DFT results

- rutile FeF<sub>2</sub>: spin-polarised G0W0 from HSE06 (with PBE+U's spin-orbit coupling added) splitting between majority- and minority-spin CBMs (HSE06-based G0W0, SOC included) 0.00 eV, HSE06+G0W0 band gap with spin-orbit coupling 5.45 eV, energy of the lowest unoccupied d state above the CBM (G0W0 on HSE06, with SOC) 1.73 eV
- gamma-LiFeO<sub>2</sub> (No. 141): spin-polarised G0W0 from HSE06 (with PBE+U's spin-orbit coupling added) splitting between majority- and minority-spin CBMs (HSE06-based G0W0, SOC included) 0.00 eV, HSE06+G0W0 band gap with spin-orbit coupling 4.23 eV, energy of the lowest unoccupied d state above the CBM (G0W0 on HSE06, with SOC) 0.00 eV
- FeO (No. 139): spin-polarised G0W0 from HSE06 (with PBE+U's spin-orbit coupling added) splitting between majority- and minority-spin CBMs (HSE06-based G0W0, SOC included) 0.00 eV, HSE06+G0W0 band gap with spin-orbit coupling 2.40 eV, energy of the lowest unoccupied d state above the CBM (G0W0 on HSE06, with SOC) 1.16 eV